Calculated properties

amorphous 2:3:1 indium-gallium-zinc oxide, Ga atom (bonded to 4 O; 3.46 Å from the defect) at an O vacancy (charge +2; the missing O was bonded to 1 In, 2 Ga and 1 Zn; nearest metals Ga at 1.9 Å, Ga at 2.2 Å, Zn at 2.3 Å, In at 2.7 Å and Ga at 3.0 Å) | r2SCAN (remark: not checked against measurements; a learned potential made the glass; without the cell's charged background, about 0.2 eV higher per unit of positive charge; with the core hole its sign may differ) | initial-state Ga 1s binding-energy shift (relative to its element's mean in the defect-free film): 0.11 eV | initial-state Ga 1s binding-energy shift (relative to the same atom without the defect): 0.41 eV
W2N (space group I41/amd, no. 141) | HSE06 (remark: not checked against measurements; the lattice has imaginary phonons at 295 K in one or more functionals) | product ρλ of resistivity and mean free path (constant mean free path, along a): 8.30 ×10⁻¹⁶ Ω m² | product ρλ of resistivity and mean free path (constant mean free path, along c): 10.7 ×10⁻¹⁶ Ω m² | product ρλ of resistivity and mean free path (constant mean free path, averaged over directions): 8.97 ×10⁻¹⁶ Ω m²
pristine RuAl (110) facet, N atom (in C6H18N3Si; bonded to 2 C and Si, and to Ru of the surface) of reacted SiH(NMe2)3 (split into C6H18N3Si (on Ru) and H (on Ru)), θ = 1.00 nm⁻² | RPBE ΔSCF on r2SCAN+rVV10 geometries (remark: its lab check passed, but had no case like this; other products may be lower) | core-level N 1s binding energy (from the Fermi level, calibrated to one measured line): 398.80 eV
Si3N4 (amorphous), reaction Si-N + H2 → Si-H + H-N of one molecule with one Si-N bond, molecular precursor state for attack at Si bonded to 4 N, leaving N bonded to 3 Si at 108° and 123° to the target bond, a single 1.79 Å bond selected for low TS energy | r2SCAN+rVV10 (remark: a learned potential made the glass) | Bader charge of the attacked Si: 3.03 e | Bader charge of the leaving N: -2.29 e | Bader charge of the molecule's attacking H: -0.05 e | Bader charge of the transferred H: 0.02 e
O vacancy near the amorphous HfO2/amorphous InGaZnO4 interface, a-InGaZnO4 side, 2.7 Å from interface 1, local coordination 1 Ga + 1 In + 1 Zn | TASK (remark: one site in one model; shallow levels aren't counted; a lower structure may be missing) | stable charge with the Fermi level at the VBM of amorphous InGaZnO4: 2 e | stable charge with the Fermi level at the CBM of amorphous InGaZnO4: 0.00 e
H diffusion toward the bulk at the Rh(110) surface, from the most stable adsorbed state of H to its most stable absorbed state at depth ≤ 2.15 Å, at 1.6 atoms/nm² | RPBE on rescaled rev-vdW-DF2 geometries | overall barrier (without zero-point energy): 0.67 eV
BaZnPb (space group P63/mmc, no. 194), r2SCAN-optimized geometry | HSE06 (remark: its Fermi surface is small, so slight doping could change this greatly) | ballistic conductance per area (across the (0001) plane): 0.0243 ×10¹⁵ S/m² | ballistic conductance per area (across the (10-10) plane): 0.0461 ×10¹⁵ S/m² | ballistic conductance per area (across the (11-20) plane): 0.0467 ×10¹⁵ S/m² | ballistic conductance per area (across the (10-11) plane): 0.0440 ×10¹⁵ S/m²
zinc-blende CdS, interstitial Si atom, optimal growth conditions for doping, Si at 0 eV on a chemical-potential scale where the pure element is 0 | r2SCAN with HSE06 band edges (remark: a lower state may be missing; not checked against measurements) | formation energy with Fermi level at valence band top (charge +1): 1.86 eV | formation energy with Fermi level at valence band top (charge 0): 3.64 eV | formation energy with Fermi level at valence band top (charge -1): 5.98 eV | formation energy with Fermi level at valence band top (charge -2): 8.79 eV
MgO (space group Fm-3m, no. 225), Tc replacing Mg, ground-state structure at each charge state q | DD-r2SCAN (remark: not checked against measurements) | relaxation volume (charge 0): 3.4 Å³
amorphous 4:1:1 indium-gallium-zinc oxide, O atom (of a hydroxyl; neighbours In at 2.06 Å (which has 5 O), In at 2.12 Å (6 O); H at 0.974 Å; 0.97 Å from the defect) at interstitial H (charge -1; as a hydroxyl; nearest metals Zn at 2.2 Å, In at 2.4 Å, In at 2.6 Å, Ga at 2.7 Å and Zn at 3.2 Å) | HSE06 ΔSCF on r2SCAN geometries (remark: a learned potential made the glass; the structure isn't a minimum in HSE06; metals trap two of the electrons, and in HSE06 such forms are almost never as stable as charge +1; includes a lasting rearrangement of the glass; without the cell's charged background, about 0.2 eV higher per unit of positive charge) | core-level O 1s binding-energy shift (relative to its element's mean in the defect-free film): 1.32 eV
gaseous Be(OiPr)2 | PBE0-D3(BJ) | dipole moment: 1.28 D | HOMO energy: -7.63 eV | calculated HOMO-LUMO gap: 7.34 eV | zero-point energy: 521.6 kJ/mol | standard entropy at 298 K: 458 J/(mol K) | harmonic wavenumber of the strongest infrared band: 1568 cm-1
MoO2Br2* → MoO2Br* + Br* on O-precovered, Si-terminated tetragonal MoSi2(112) (12.1 O/nm²), 1.24 nm² surface supercell | r2SCAN+rVV10//rev-vdW-DF2 (remark: the same calculation in rev-vdW-DF2 missed its lab check on clean surfaces' barriers; the layer has a lower arrangement that the search missed; the surface itself rearranges; the layer rearranges into a higher form than its reference, and a lower one may exist; may include a further rebuilding of the surface; it binds differently on the clean surface) | energy of the transition state less that on the clean surface, both relative to the gas: 3.18 eV